{"formula": "α-cristobalite SiO2(101) with 4.9 single silanols per nm²", "case": "intact adsorbed BuPO3H2, coverage 0.61 per nm²", "xc": "r2SCAN on r2SCAN+rVV10 geometries", "shift of the vacuum level by the adsorbate (relative to the adsorbate-free surface) [eV]": -0.32}